Calculated properties

compound, space group, system, functional, remark, result
amorphous indium gallium oxide with an atomic In:Ga ratio of 3:1, -, "O atom (bonded to 3 In and 1 Ga; 3.32 Å from the defect) at interstitial H (charge -1; as H on metal; nearest metals Ga at 1.7 Å, In at 2.0 Å, Ga at 2.6 Å, In at 3.6 Å and Ga at 3.7 Å)", LAK on r²SCAN geometries, such values missed their lab check; a learned potential made the glass; usually not the lowest form at this charge, ¹⁷O quadrupole coupling C_Q (eQV_zz/h) -2.64 MHz
"In-Ga-Zn oxide (amorphous, 3:1:1 metal atomic ratio)", -, "In atom (bonded to 6 O; 2.65 Å from the defect) at interstitial H (charge +1; as a hydroxyl; nearest metals Zn at 2.3 Å, In at 2.6 Å, In at 2.6 Å, In at 2.6 Å and In at 3.0 Å)", DFT (r2SCAN), "such values missed their lab check, which had only other elements; a learned potential made the glass; the structure isn't a minimum in HSE06; includes a lasting rearrangement of the glass", C_Q (e²qQ/h) of ¹¹⁵In -178 MHz; quadrupolar asymmetry parameter η_Q 0.48
ζ-niobium pentoxide, -, tungsten interstitial defect, r²SCAN with HSE06 band edges, a lower state may be missing; a further charge may be stable; the guest may have taken a host atom's site, maximum stable charge state 6 e
Cl substituting for Cu at the coincidence interface of Al-terminated θ-CuAl2(001) with O-terminated α-quartz SiO2(0001), -, "substituting for Cu 1.3 Å from the interface plane, one solute atom per 1.08 nm², matched at 3:5 surface cells, rotated by 15°, SiO2 strained by 3.5% and -0.4%", DFT (r2SCAN), "not checked against measurements; an idealized interface, with no sites tried inside the SiO2; the partner has distorted; a lower structure may exist; the solute relaxes over 1 Å off that site", "segregation energy from its most stable form, off the lattice sites beside an empty Cu site, in bulk CuAl2 (negative if bound) -1.92 eV"
amorphous indium zinc oxide with an atomic In:Zn ratio of 1:5, -, O atom (of those within 4 Å) whose 1s level changes most at an O vacancy (charge 0), r²SCAN with a full core hole, such values missed their lab check; a learned potential made the glass; some sites may ionize in a larger cell; some sites include a lasting rearrangement of the glass, "O K-edge absorption centroid shift relative to the same atom without the defect, averaged over 24 sites -0.05 eV; O K-edge XANES centroid shift vs. the same atom without the defect (min of 24 sites) -0.54 eV; ΔE_centroid (O K-edge XAS, same atom with defect minus without, max over 24 sites) 0.34 eV; SD (1σ) of the shift in O K-edge XANES centroid energy over 24 sites 0.22 eV; O K-edge XAS center-of-mass shift vs. the same atom with no defect (avg. of the 9 sites with 1 O–In and 3 O–Zn bonds) -0.05 eV; O K-edge XANES centre-of-gravity shift relative to the defect-free host at the same atom, averaged over the 8 sites coordinated by 4 Zn -0.04 eV"
amorphous indium zinc oxide with an atomic In:Zn ratio of 1:1, -, "In atom (bonded to 6 O; 3.31 Å from the defect) at interstitial H (charge -1; as a hydroxyl; nearest metals Zn at 2.3 Å, Zn at 2.5 Å, In at 2.8 Å, Zn at 3.3 Å and In at 3.3 Å)", DFT (r2SCAN), "not checked against measurements; a learned potential made the glass; it may ionize in a larger cell; metals trap two of the electrons, and in HSE06 such forms are almost never as stable as charge +1; without the cell's charged background, about 0.2 eV higher per unit of positive charge; with the core hole its sign may differ", "initial-state In 1s core-level binding energy shift relative to the In average in the defect-free film -0.43 eV; In 1s binding energy shift in the initial-state approximation, relative to the same atom without the defect -0.09 eV"
"gas-to-solid reaction forming one TiSi₂(s) from TiF₄(g) and 12 SiH₂I₂(g), with 6 SiI₄(g), 4 SiH₃F(g) and 6 H₂(g) as by-products", -, -, CCSD(T) with measured sublimation enthalpies and rev-vdW-DF2's formation energy of the solid, -, ΔH_rxn(298 K) -1.61 eV
RuF₄ adsorbate on the Al/Ru-terminated RuAl(110) facet, -, -, detailed balance with unit sticking on RPBE//rev-vdW-DF2, "the same calculation in rev-vdW-DF2 missed its lab check on binding energies; some starts fell apart, so it may be short-lived", log10 of the desorption rate constant in s⁻¹ at 200 °C -19.0; log10 of the desorption rate constant in s⁻¹ at 300 °C -12.4; log10 of the desorption rate constant in s⁻¹ at 400 °C -7.9
oxidative addition RhCl₃(g) + HF(g) → RhHCl₃F(g), -, -, transition-state theory with Eckart tunneling on ωB97M-V//ωB97X-D3(BJ), "this method missed its lab check on rates; a ground state's spin is unsure; part of the path wasn't followed, so the barrier may be higher; needs a change of spin, so may be far slower; may be far slower at low pressure; a path in another spin may be far faster", "log10 of the reactive fraction of collisions (spin-triplet route, 100 °C, infinite-pressure limit) -29.4; log10 of the reactive fraction of collisions (spin-triplet route, 200 °C, infinite-pressure limit) -23.8; log10 of the reactive fraction of collisions (spin-triplet route, 300 °C, infinite-pressure limit) -20.1; log10 of the reactive fraction of collisions (spin-triplet route, 400 °C, infinite-pressure limit) -17.5"
"freestanding (111) film of cubic-phase CeO₂ (fluorite, space group Fm-3m) with a thickness of 5 cation layers", -, "both in-plane lattice parameters strained by +2%, bare faces", r²SCAN+rVV10, not checked against measurements, average bond length d_avg of surface O coordinated to 3 metal atoms 2.37 Å; average Bader charge of surface O_3c -1.19 e; average bond length d_avg of surface O coordinated to 4 metal atoms 2.36 Å; average Bader charge of surface O_4c -1.17 e
Sb_4 on clean Ge(100)-p(2×2) with buckled dimers, -, "putative global minimum, unreacted with the surface", DFT (PBEsol), the same calculation in r2SCAN+rVV10 missed its lab check; may include a change of the surface itself; the intact adatom is only metastable, cluster binding energy per atom vs. separated adatoms on the surface (positive = bound) 0.58 eV; ΔE for detaching one adatom to infinite separation on the surface 1.12 eV
GaN:Sc (P6₃mc) with [Sc] = 6.1×10²⁰ cm⁻³ (1.39% of Ga sites), -, "neutral dopants in a periodic supercell, undoped r2SCAN lattice parameters, without SOC", LAK on r²SCAN geometries, not checked against measurements, "centre of the Sc d level in the conduction band measured from the top of the valence band 5.06 eV; conduction-band Sc d-level bottom (VBM set to zero) 4.83 eV; top of the Sc-derived d level resonant in the conduction band, referenced to E_v 5.60 eV; electron occupancy of the resonant Sc d level in the CB 0.0 %; weight on the Sc site of the Sc d level in the CB 51 %"
amorphous Ga-Zn oxide (Ga:Zn = 1:1), -, "Ga atom (bonded to 4 O at 1.82 to 1.89 Å), defect-free, quenched sample 8", DFT (r2SCAN), such values missed their lab check; a learned potential made the glass, NQCC C_Q for Ga-71 18.5 MHz; quadrupolar asymmetry parameter η_Q 0.88
amorphous In-Ga oxide (In:Ga = 1:2), -, "O atom (bonded to 1 In and 2 Ga; to 3 Ga without the defect; 1.67 Å from the defect) at an O vacancy with two H 3.5 and 4.1 Å away (charge 0; as two H on metals; the missing O was bonded to 1 In and 2 Ga; the metals nearest to the vacant site are Ga at 2.0 Å, In at 2.0 Å, Ga at 2.3 Å, In at 3.0 Å and In at 3.5 Å)", LAK on r²SCAN geometries, such values missed their lab check; a learned potential made the glass, ¹⁷O quadrupole coupling C_Q (eQV_zz/h) 6.42 MHz
niobium carbide, "Fm3̄m, No. 225", "calcium diffusion by exchange with a vacancy, substitutional on the Nb site, paired with V_Nb", PBEsol on r²SCAN geometries, not checked against measurements; the ideal crystal is unstable in this method; activation energies built on it missed their lab check, activation energy for migration in three dimensions 5.29 eV; energy of the highest solute–vacancy exchange transition state above the lowest-energy solute–vacancy pair 3.90 eV
Si(110) surface with every top-layer atom capped by a single H, -, "one impact of a neutral 25 eV Ar atom, impinging normally, impact parameters 1.30 Å (H, 1.2 Å above the top) and 1.31 Å (Si, at the top), slab 0 K, at the peak-force instant for the projectile", r²SCAN molecular dynamics, "one trajectory, not a mean", "F_net on the projectile 16.3 eV/Å; distance between the projectile and the nearest Si atom 1.78 Å; depth of the projectile relative to the highest host atom (positive below, negative above) 0.93 Å; E_kin,proj 3.65 eV"